Computed values

Formula, System, Theory, Remark, Result
solution-phase equilibrium [Au(C2H3N3)(H2O)]⁺ ⇄ [Au(C2H3N3)(OH)] + H⁺ (solvent: water), "ligand, in any protonation state: 1,2,4-triazole", r2SCAN-D4/SMD//B3LYP-D4 with no outer waters and a literature proton hydration energy, the same calculation in ωB97M-V/SMD missed its lab check; the method's mean absolute error on like measurements is 4.0 log units, −log Ka at 25 °C 2.8
reaction [Pt(C6H5N3)(H2O)3]²⁺ ⇌ [Pt(C6H5N3)(OH)(H2O)2]⁺ + H⁺ in aqueous solution, "ligand, in any protonation state: benzotriazole", PBE0-D3(BJ)/SMD//B3LYP-D4 with no outer waters and a literature proton hydration energy, the same calculation in ωB97M-V/SMD missed its lab check; the method's mean absolute error on like measurements is 4.1 log units, −log Ka at 25 °C -0.8
aqueous equilibrium [Ce(C5H7O2)(H2O)6]³⁺ + H2O ⇌ [Ce(C5H7O2)(OH)(H2O)6]²⁺ + H⁺, "ligand, in any protonation state: acetylacetonate", r2SCAN-D4/SMD//B3LYP-D4 with 12 explicit outer waters, the same calculation in ωB97M-V/SMD missed its lab check; the method's mean absolute error on like measurements is 2.6 log units, −log Ka at 25 °C 1.9
loss of H⁺ from [Ru(SO4)2(H2O)4]⁻ to give [Ru(SO4)2(OH)(H2O)3]²⁻ in aqueous solution, "ligand, in any protonation state: sulfate", LC-ωPBE-D3(BJ)/SMD//B3LYP-D4 with no outer waters and a literature proton hydration energy, the same calculation in ωB97M-V/SMD missed its lab check; the method's mean absolute error on like measurements is 4.1 log units, −log Ka at 25 °C 4.8
acid dissociation [Ce(C10H13N2O8)(H2O)2] ⇌ [Ce(C10H12N2O8)(H2O)2]⁻ + H⁺ in water, "ligand, in any protonation state: ethylenediaminetetraacetate", r2SCAN-D4/SMD//B3LYP-D4 with 12 explicit outer waters, "the same calculation in ωB97M-V/SMD missed its lab check; the method's mean absolute error on like measurements is 2.6 log units; Ce's f orbital was held fixed, which can move it by several kJ/mol", −log Ka at 25 °C 3.3
acid dissociation [TaF2(OH)3(H2O)] ⇌ [TaOF2(OH)2(H2O)]⁻ + H⁺ in water, -, ωB97M-V/SMD//B3LYP-D4 with no outer waters and a literature proton hydration energy, this method missed its lab check; the method's mean absolute error on like measurements is 4.1 log units, "−log Ka at 25 °C 1.9; standard free energy of reaction (ΔG°_r, 25 °C) 10.8 kJ/mol"
the aqueous equilibrium [Sn(NO3)(H2O)3]⁺ ⇌ [Sn(NO3)(OH)(H2O)] + H2O + H⁺, "ligand, in any protonation state: nitrate", ωB97M-V/C-PCM//B3LYP-D4 with no outer waters and a literature proton hydration energy, the same calculation in ωB97M-V/SMD missed its lab check, −log Ka at 25 °C -4.5